Simulation summary

rev-vdW-DF2 run on decomposition of surface-bound BH₂OC(CH₃)(CHC(CH₃)(O)) to adsorbed acetylacetonate and adsorbed BH₂ on ruthenium (0001), acac: acetylacetonate (remark: this method missed its lab check; a lower, chelated state may have been missed) finished: reaction barrier measured from the adsorbed reactant = 1.01 eV
optB88-vdW//rev-vdW-DF2 run on elementary step Ir(acac)(CO)₂(ads) → Ir(CO)₂(ads) + acac(ads) on NH-precovered Ir(111) (5.6 NH/nm²), 1.61 nm² cell, acac: acetylacetonate (remark: the same calculation in rev-vdW-DF2 missed its lab check on clean surfaces' barriers; the layer has a lower arrangement that the search missed; the barrier may be far too high, as the path may not begin at the reactant's lowest pose; the layer rearranges into a higher form than its reference, and a lower one may exist; the search may have missed a lower arrangement of the layer; DFT didn't follow the whole path) finished: reaction barrier measured from the adsorbed reactant = 1.96 eV, transition-state energy relative to the gas-phase reactant = -0.50 eV, transition-state destabilization relative to the clean surface, both energies referenced to the gas (positive = less stable) = 1.29 eV